Computed values

SevenNet-l3i5 (machine-learned potential) gives hexagonal copper aluminum silicide CuAl2Si (P63/mmc, No. 194) (remark: doubtful: it relaxed to a cell whose proportions differ from the given one's by over 8%) an elastic stiffness constant C44 of 7.51 GPa, a Poisson's ratio (Hill) of 0.446, a longitudinal acoustic velocity (polycrystalline average) of 4.485 km s⁻¹, a vt (polycrystal) of 1.401 km s⁻¹ and an elastic Debye temperature θD of 189.2 K.